Hf3InN4 (space group #221), neutral hafnium-on-indium antisite defect, supercell size: 32 atoms, reference: pure elements by r2SCAN → formation energy -4.6 eV
ordered PtGe0.5Si0.5 (space group #51), neutral germanium-on-platinum antisite defect (next to 2 Ge and 4 Si), cell size N_atoms = 32 by PBE → density of states within about 0.4 eV of the Fermi level 0.307 states/eV per atom
Na5InS4 (space group #11) by PBE (remark: doubtful: it includes the strain energy of another functional's geometry) → formation energy -1.0 eV per atom
ScCrC2 (space group P63/mmc), N substituting for C, 1 in 16 by PBEsol → lattice constant a 3.218 Å, lattice constant c 8.940 Å, mean distance from the doped site to its nearest neighbour 1.508 Å, change in volume per atom -0.308 %
YN (space group P63/mmc), Si substituting for N, 1 in 24 by r2SCAN → substitution energy 6.0 eV
Ga3SeS2 (space group #12), atomically thin sheet, layer number N = 1 by LDA → theoretical band gap 2.0 eV
wurtzite InP (space group P63mc), (10-10) surface, 14.4 Å film by PET-OMAD-S (machine-learned potential) → surface energy 0.6 J/m² [lab value: InP (F-43m): surface energy = 0.86 J/m² ((110) face, fracture surface energy)]
Mo2AlC MAX phase (space group #194), neutral aluminum vacancy, cell size N_atoms = 32 by PBE → mean outward shift of the defect site's first shell of neighbours -0.001 Å, largest shift of a host atom 0.045 Å
NbMoS2Se2 (space group #187), vanadium-for-molybdenum substitution, sublattice concentration 1/4 by r2SCAN+rVV10 → lattice constant a 3.330 Å, lattice constant c 12.57 Å, mean distance from the doped site to its 6 nearest neighbours 2.486 Å, change in volume per atom 0.003 %
hexagonal GST124 by LDA → density of states within about 0.4 eV of the Fermi level 0.480 states/eV per atom
LaAu2Sn (space group Fm-3m), (110) surface, 10.3 Å film by PBE → surface energy 0.7 J/m²
face-centered cubic hafnium, neutral interstitial hafnium, cell size N_atoms = 27 by PBEsol → largest shift of a host atom 1.233 Å
clinoenstatite-type magnesium metagermanate(001), 5.1 Å slab by PBEsol (remark: doubtful) → mean distance to the nearest neighbour 1.817 Å, shortest distance between two atoms 1.699 Å
Al3Co (space group #221) by PBE → volume 14 Å³ per atom
ordered Hg0.8Zn0.2Te(100) (space group #119), 7.0 Å slab by PBE → ionization potential 5.0 eV
orthorhombic gadolinium scandate(001), 8.2 Å slab by rigid-ion Morse (force field) → surface energy 1.4 J/m²
hafnium nitride (space group #194) by PBEsol → density of states within about 0.2 eV of the Fermi level 0.253 states/eV per atom
hafnium germanate(100) (space group #65), 13.1 Å slab by optB88-vdW → electron affinity 7.2 eV
SrCa2F6 (space group Immm) by PBE+D3(BJ) → theoretical band gap 7.0 eV
CsCl-type cobalt aluminide(110), 10.1 Å slab by RPBE (remark: doubtful: it includes the strain energy of another functional's geometry) → surface energy 2.0 J/m²
ordered Sc0.5In0.5N (space group #31), carbon-for-nitrogen substitution (next to 1 In and 3 Sc), sublattice concentration 1/16 by PBEsol → substitution energy 4.4 eV
BaPb2Zn3O6 (space group #5) by PBE → density 7.018 g/cm³, mean distance to the nearest neighbour 2.100 Å, lattice constant a 10.01 Å, lattice constant b 5.720 Å, lattice constant c 6.975 Å, β of the conventional cell 90.83 °
ordered Ge0.7Si0.3 (space group #8), antimony-for-silicon substitution (next to 3 Ge and 1 Si), sublattice concentration 1/9 by PBEsol → lattice constant a 6.875 Å, lattice constant b 20.00 Å, lattice constant c 3.989 Å, mean distance from the doped site to its 4 nearest neighbours 2.630 Å, change in volume per atom 2.681 %
ordered TaW0.5Mo0.5Si4(010) (space group #35), 8.0 Å slab by r2SCAN → work function 4.4 eV
ordered W0.5Mo0.5O3 (space group #6), atomically thin sheet, 2L by rVV10 → mean distance to the nearest neighbour 1.791 Å, height between the outermost atoms 13.57 Å, mean spacing of the layers 7.155 Å
CuAl2-type chromium diantimonide(101), 4.3 Å slab by MACE-MPA-0 (machine-learned potential) → surface energy 0.4 J/m²
In3PAsSb(010) (space group #44), 6.6 Å slab by TPSS → theoretical smallest direct gap 0.739 eV
hafnium diselenide, atomically thin sheet by PBEsol → mean in-plane Young's modulus of the sheet 71.26 N/m
VSSe (space group #186), atomically thin sheet, layer number N = 1 by PW91 (remark: doubtful) → work function 5.5 eV
AuAg(010) (space group #59), 10.1 Å slab by PBE → theoretical band gap 0.0 eV
rock-salt AgCl (space group Fm-3m), (001) surface, 14.0 Å film by PBE → theoretical smallest direct gap 2.292 eV [lab value: bulk AgCl (Fm-3m): smallest direct gap = 5.15 eV (single crystal, direct transition at zone centre)]
ordered In0.5Ga0.5S (space group #160) by PET-MAD-S 1.6+D3(BJ) (machine-learned potential) → volume 24 Å³ per atom